{"compound": "aluminum nitride", "system": "antimony atom occupying a nitrogen lattice site, charge +1, spin 1/2, about C3v symmetry, nucleus: Al with 4 N at 1.88 to 1.89 Å, 4.56 Å from the atom with the most spin, mean of 6 alike", "method": "DD-PBE0 on HSE06 geometries", "quadrupole coupling eQVzz/h of ²⁷Al [MHz]": 0.93, "net spin on the atom (in its Voronoi cell) [electrons]": 0.002}